crystal	symmetry	case	method	remark	result	measured
SrCuSi	P63/mmc	-	DFT-LDA	doubtful: the average over energy may be far from the value at the Fermi level itself, and can even change the other way	density of states N(E) averaged over approximately E_F ± 0.2 eV 0.682 states/eV per atom	-
GaCuMg2Se4	I-42m, #121	in the unit cell of Mg2CuGaS4	HSE	-	computed lowest direct band-gap energy E_dir 2.889 eV	-
K2HSeI	P21/m, #11	-	GGA-PBEsol	-	average volume per atom 32 Å³/atom	-
ordered In0.25Ga0.75Sb	P-4m2, #115	-	PBEsol+D3(BJ)	-	bulk modulus B 53 GPa	-
BeHg2CdS4	Cm, #8	-	r²SCAN	-	directionally averaged hole effective mass (harmonic mean) 0.313 mₑ	-
CsRbGeBr4	I4mm	-	GGA-PBEsol	-	lowest optical phonon frequency at Γ (imaginary shown as negative) 29.43 cm^-1	-
NiAs-type PtSn	P63/mmc	-	AM05	-	density of states N(E) averaged over approximately E_F ± 0.2 eV 0.363 states/eV per atom; mean magnitude of the group velocity on the Fermi surface 9.737 10⁵ m/s	-
Ru2B3	P63/mmc, #194	-	r²SCAN	-	lattice parameter a 2.909 Å; lattice constant c 12.76 Å; theoretical density 8.328 g/cm3; average nearest-neighbor distance 2.051 Å	a = 2.905, c = 12.81 Å (hexagonal), density = 8.32 g/cm³ (hexagonal, theoretical density)
Nb3HfS6Te2	P3m1, #156	-	vdW-DF3-opt2	-	density of states N(E) averaged over approximately E_F ± 0.4 eV 0.653 states/eV per atom	-
Cd2HgZnS4	R3m	-	LAK	-	effective mass of electrons 0.15 mₑ	-
Al2GaP3	P3m1, #156	under an applied pressure of 1 GPa	GLLB-SC	-	computed band gap E_g 2.6 eV	-
ZrCaO3	R-3, #148	-	DFT-LDA	-	computed band gap E_g 4.7 eV	-